Calculated properties

Calculations on the (100) facet of AuRuTe4 in P2/m, No. 10 with r²SCAN+rVV10 yield a work function of 5.15 eV.